Computed values

compound, symmetry, theory, photon energy at which the direct absorption coefficient reaches 1 μm⁻¹ [eV], theoretical excess of the optical onset over the energy gap [eV], photon energy at which the direct absorption coefficient reaches 10 μm⁻¹ [eV], direct-transition absorption coefficient α(589 nm) [per μm], limiting efficiency of a 0.5-micrometre-thick solar cell based on the direct absorption spectrum [%]
MgScInBr6, P312, r2SCAN+rVV10 shifted to the HSE06 gap, 3.24, 0.21, 3.39, 0.00, 2.5
C12H8N2O4Zn, Fdd2, r2SCAN+rVV10 shifted to the HSE06 gap, 4.81, 0.08, 5.58, 0.00, 0.0